First-principles data

[r2SCAN] Si replacing Ti at the Σ5 [001] tilt boundary with symmetric (310) boundary planes in NaCl-structure TiN, preferred segregation site, areal solute density 1/0.57 nm⁻²: solute-to-nearest-N distance for the Si solute = 1.85 Å, QTAIM charge of the Si solute = 2.13 e, V_Voronoi of the Si solute = 9.5 Å³